First-principles data

r2SCAN+U run on Lu2MnTiO6 (P21/c) finished: net spin moment = 0.0 μB per atom
DFT-r2SCAN run on Ga16O32ReSn7 (Cm, no. 8) (remark: the magnetic order is undecided) finished: net spin moment = 0.1 μB per atom
DFT-r2SCAN run on Sm2Si2O7 (P21/c) (remark: 4f moments left out) finished: net spin moment = 0.0 μB per atom
r2SCAN+U run on Ni9O10 (P-1) (remark: the magnetic order is undecided) finished: net spin moment = 0.0 μB per atom